WLiSiN$_3$ [P6$_3$mc] by DFT (r2SCAN) -> E$_f$ -1.03 eV/atom
Tc$_2$MoHf [Fm$\bar{3}$m] by DFT (PBEsol) -> resistivity ρ at 300 K 13.2 micro-ohm cm
CuKO [I4/mmm] by a calculation of effective masses (r2SCAN on HSE06's structure, without spin-orbit coupling) -> hole effective mass in the lightest direction 3.57 m₀, highest hole effective mass in any crystal direction 27.51 m₀, splitting between the top two valence bands at the VBM 0.54 eV, minimum CB to CB+1 separation ΔE$_{min}$ around the CBM 0.84 eV, minimum energy spacing between the highest and second-highest valence bands near the band edge 0.20 eV
NiCr2Se2S2 [C2/m] by DFT (r2SCAN) -> crystal density 5.22 g/cc, cohesive energy 4.00 eV/atom
BiAgCa [Pnma] by a learned potential, Reuss's bound at 300 K, on a structure that the potential relaxed and DFT didn't -> Reuss bulk modulus at room temperature from a machine-learning interatomic potential 47.7 GPa
In$_2$ONCl [R$\bar{3}$m] by hybrid DFT (HSE06) -> computed minimum vertical gap between the valence and conduction bands 1.52 eV
Mo$_5$GeB$_2$ [I4/mcm] by DFT (r2SCAN) -> TDDFT absorption depth at 30.4 nm 7.5 nm, TDDFT absorption depth at 58.4 nm 6.8 nm, reflectivity at 30.4 nm (TDDFT) 2.48 %, reflectivity at 58.4 nm (TDDFT) 35.7 %
InLiCs$_2$F$_6$ [Fm$\bar{3}$m] by hybrid DFT (HSE06) -> computed minimum vertical gap between the valence and conduction bands 7.75 eV, crystal density 4.95 g/cc, signed distance to the hull of all other phases (positive above) 36 meV/atom
Zr$_2$CaI$_4$Cl$_2$ [P$\bar{3}$m1], temperature: 300 by r2SCAN+rVV10 -> vdW-corrected r2SCAN phonon thermal conductivity κ$_{ph}$ in the direction of best heat conduction at room temperature 8.8 W/mK, smallest principal value of the lattice thermal conductivity tensor at room temperature from the Boltzmann transport equation with r²SCAN 0.41 W/mK, maximum-to-minimum directional phonon thermal conductivity ratio at room temperature from vdW-corrected r²SCAN 21.6, isotropic average of the lattice thermal conductivity tensor at room temperature without isotopic disorder (phonon Boltzmann equation, r2SCAN meta-GGA) 6.04 W/mK, mode-averaged phonon linewidth normalized by frequency at room temperature in r2SCAN with van der Waals corrections 1.4 %, off-diagonal fraction κ$_{OD}$/κ$_L$ at room temperature (BTE, r2SCAN) 1 %
LiKSiF$_6$ [P312] by r2SCAN+rVV10 (remark: without LO-TO splitting) -> highest optical phonon frequency at Γ 753 1/cm
ZrAs2 [I4/mmm] by DFT (r2SCAN) -> total magnetic moment per atom 0.00 μB/atom
ScTe$_2$O$_5$Cl [P$\bar{1}$] by r2SCAN+rVV10 -> total magnetic moment per atom 0.00 μB/atom
CuAgI$_2$ [P$\bar{4}$m2] by r2SCAN+D4, averaged at 300 K -> avg. m$_h$* 1.26 m₀
SnAuSrLiP [P4/nmm] by DFT (r2SCAN) -> total magnetic moment per atom 0.00 μB/atom
HgBa [Pm$\bar{3}$m] by r2SCAN+rVV10 -> smallest principal plasma frequency ħω_p 5.13 eV, flat-surface solar absorptance 33 %, Q$_{LSP}$ (−ε′/ε″) at 555 nm 0.66, power reflection coefficient at 555 nm 60 %, T$_{vis}$ (daylight, 10 nm thick film) 36 %, reflectance difference between polarizations at 555 nm 0 points
NiAsP [Cc] by DFT (r2SCAN) -> computed minimum vertical gap between the valence and conduction bands 0.72 eV
Ga$_4$Zn$_9$Cu$_{10}$Ni$_3$ [R$\bar{3}$m] by DFT (r2SCAN) -> total magnetic moment per atom 0.00 μB/atom
Be$_3$CuTi$_2$ [R$\bar{3}$m] by DFT (r2SCAN) -> max. atomic moment 0.86 Bohr magnetons, magnetic polarization J 0.39 T, Fermi-level spin polarization magnitude 7 %, E(lowest non-FM order) − E(FM) 70 meV per magnetic atom; vs measured: TiBe1.5Cu0.5 (alloy, Fd-3m): saturation moment per atom 0.08 μB (from spontaneous magnetization)
BiPtCa [F$\bar{4}$3m] by r2SCAN+rVV10 -> total magnetic moment per atom 0.00 μB/atom
InGaO3 [R-3] by a calculation of effective masses (r2SCAN on HSE06's structure, without spin-orbit coupling) -> splitting between the spin-up and spin-down valence band maxima 0.00 eV
CsV$_3$O$_{12}$Te$_2$ [P6$_3$] by DFT (r2SCAN) -> crystal density 4.68 g/cc, signed distance to the hull of all other phases (positive above) 4 meV/atom, cohesive energy 5.00 eV/atom
Ra2SrF6 [P-62m] by hybrid DFT (HSE06) -> ε$_∞$ 2.40, wavenumber of the softest optical phonon 44 1/cm, highest vibrational frequency 351 1/cm
Rh$_4$ScGe$_2$ [P4$_2$/mnm] by DFT (r2SCAN) -> E$_f$ -0.64 eV/atom
Ge$_5$Te$_4$I$_2$ [Cm] by optB88-vdW -> E$_{nonpolar}$ − E$_{polar}$ 8.1 meV/atom, polarization switching barrier 8.1 meV/atom
La$_3$SiH$_4$ [P4/mmm] by DFT (r2SCAN) -> E$_f$ -0.73 eV/atom
LiGeBr$_3$ [R$\bar{3}$] by r2SCAN+rVV10 (remark: without LO-TO splitting) -> highest optical phonon frequency at Γ 249 1/cm
NbKO$_2$ [P$\bar{6}$m2] by DFT (r2SCAN) -> computed Kane energy at the minimum direct band gap 2.77 eV
AlAsSe$_3$ [Cmc2$_1$] by r2SCAN+rVV10, averaged at 300 K -> avg. m$_h$* 0.69 m₀
HgICl [I2$_1$2$_1$2$_1$] by DD-RSH-CAM with spin-orbit coupling -> computed E$_g$ 3.50 eV
Pd$_2$MgNa [P4/mmm] by DFT (r2SCAN) -> crystal density 6.35 g/cc, signed distance to the hull of all other phases (positive above) 39 meV/atom, cohesive energy 3.15 eV/atom, DOS(E$_F$) 0.22 per eV per atom
NbCoTe$_2$ [Cmce] by DFT (PBE) -> total magnetic moment per atom 0.00 μB/atom
Pb$_{12}$MoS$_2$ [R3m] by r2SCAN+rVV10 -> max. eigenvalue of the ω$_p$ tensor 8.26 eV, ħω_p,max − ħω_p,min 6.67 eV